Calculations on a 2D slab of ordered HfSTe0.75Se0.25 with PET-MAD-S 1.6 (machine-learned potential) yield an alloy formation energy referenced to the corresponding HfSTe and HfSSe sheets of 0.683 meV/atom.